DFT results

Crystal & Space group & Method & Hyperbolic spectral bandwidth Δ(ħω) [eV] & Average imaginary part of the interband relative permittivity (800–2500 nm) \\
\hline
Sr3YSn12 & P4/mmm & r2SCAN & 0.00 & 75 \\
La2NiPd & P2_1/m & r2SCAN & 0.00 & 22 \\
In7Bi & I4/mmm & r2SCAN & 0.00 & 80 \\
SrIrAl6 & P4/mmm & r2SCAN & 0.00 & 37 \\
MgZrIr2 & P4/mmm & r2SCAN & 0.00 & 35 \\
Rh3Al & P6_3/mmc & r2SCAN & 0.00 & 67 \\
LaAu9Sn2 & R-3m & r2SCAN & 0.00 & 53 \\
Ag3Zn4Ga & P4/mmm & r2SCAN & 0.00 & 43 \\
LaPdGa5 & P4/mmm & r2SCAN & 0.00 & 35 \\
Hf2ZrCu6 & P6/mmm & r2SCAN & 0.00 & 47 \\
Li2Mg2IrAuIn2 & P-4m2 & r2SCAN & 0.00 & 27 \\
HfTi3P4 & P3m1 & r2SCAN & 0.00 & 37 \\
Pd4Zn3In & R-3m & r2SCAN & 0.00 & 14 \\
YMgAg & Pnma & r2SCAN & 0.00 & 50 \\
Zr2TeSe2 & Immm & r²SCAN+rVV10 & 0.34 & 6.4 \\
PdCuZn & I4mm & r2SCAN & 0.00 & 27 \\